DFT results

Task: estimate the r²SCAN result for Hf₂Ir₅Pt (Pbam).
Answer: ε1 at 633 nm 4.2 and imaginary permittivity ε″ at 633 nm 18

Task: estimate the r²SCAN result for YCuGa4 (Cmcm).
Answer: unscreened intraband plasma energy 4.96 eV, minimum Drude plasma frequency over polarization directions 4.43 eV, lowest plasmon energy 14.20 eV, localized surface plasmon resonance quality factor −ε1/ε2 at 633 nm 0.31, opaque-surface solar absorptance α_sol 30 % and fraction of daylight transmitted by a 10-nm-thick film 14 %